Compound  Space group  System  Method  Average nearest-neighbor distance [Å]  Film thickness (nucleus to nucleus) [Å]  min. internuclear distance [Å]
MgAg₈Sn₂ (110)  C2/m  slab thickness = 7.9 Å  r2SCAN  2.817  7.032  2.718